Computed values

triclinic C8 Co1 Fe1 Mg6 (P$\bar{1}$)
functional: PBEsol
formation energy: 0.24 eV/atom

rhombohedral Cd1 Ce1 O1 P1 (R$\bar{3}$m)
functional: MACE-MPA-0 (machine-learned potential)
formation energy: -1.80 eV/atom

SnPbGe3Si (Cm), Cm order with 57% unlike pairs
functional: r²SCAN
formation energy: 0.15 eV/atom

rhombohedral Al1 Pt6 (R$\bar{3}$)
functional: r²SCAN
formation energy: -0.26 eV/atom

orthorhombic Bi1 Mn3 (Cmcm)
functional: PBEsol
formation energy: 0.21 eV/atom

monoclinic As1 Na2 O4 Y1 (P2/m)
functional: PBEsol
formation energy: -2.06 eV/atom

monoclinic Mo2 Se6 V1 (C2/m)
functional: SevenNet-l3i5 (machine-learned potential)
remark: doubtful: it includes the strain energy of another functional's geometry
formation energy: -0.55 eV/atom

orthorhombic Fe2 O1 Sb1 (Imma)
functional: PBEsol
formation energy: -0.26 eV/atom

FeGaZn (Pmmm)
functional: rMS-RPBEl
remark: doubtful: it includes the strain energy of another functional's geometry
formation energy: -0.05 eV/atom

monoclinic Ni5 Ti1 (C2/m)
functional: r²SCAN-L
remark: doubtful: it includes the strain energy of another functional's geometry
formation energy: -0.27 eV/atom

MnSi (Pm-3m)
functional: PBEsol
formation energy: -0.47 eV/atom
experiment: MnSi (P213): formation enthalpy -58.62 kJ/mol, or -0.30375 eV/atom

Na3SbS4 (I-43m)
functional: PBEsol+D3(BJ)
formation energy: -0.91 eV/atom

Li9NTe3 (Pm-3m)
functional: PET-MAD-S 1.6 (machine-learned potential)
formation energy: -0.95 eV/atom

ZrW3Si2 (Fmm2)
functional: HSE06
remark: doubtful: it includes the strain energy of another functional's geometry
formation energy: -0.25 eV/atom

orthorhombic Cd2 Hg1 Pb1 Se4 (Aem2)
functional: PBEsol
formation energy: -0.37 eV/atom

orthorhombic Ag3 Mg5 (Cmmm)
functional: LDA
remark: doubtful: it includes the strain energy of another functional's geometry
formation energy: -0.20 eV/atom

tetragonal Ag3 Ga2 Sc1 Se6 (I$\bar{4}$)
functional: PBEsol
formation energy: -0.58 eV/atom

monoclinic O3 Sb1 Sr1 (C2/m)
functional: HSE06
formation energy: -2.06 eV/atom

rhombohedral Al7 As4 Sb3 (R3)
functional: r²SCAN
formation energy: -0.45 eV/atom

tetragonal Cr1 Pb1 Pt6 (P4/mmm)
functional: PBEsol
formation energy: -0.13 eV/atom

AuCuIn2O2Se2 (P-4m2)
functional: HSE06
remark: doubtful: it includes the strain energy of another functional's geometry
formation energy: -0.61 eV/atom

triclinic At1 Cl2 I1 (P$\bar{1}$)
functional: rVV10
formation energy: -0.43 eV/atom

orthorhombic Ru6 Ta5 W1 (Immm)
functional: r²SCAN
formation energy: -0.37 eV/atom

tetragonal Au4 Sb1 Sn1 (P4mm)
functional: r²SCAN
formation energy: 0.00 eV/atom